LDA gives monoclinic SrMg4S2O3 [Cm] (remark: doubtful: it includes the strain energy of another functional's geometry) an E_mix (ref. SrMg4S5 and SrMg4O5, both C2/m) of 119.0 meV per atom.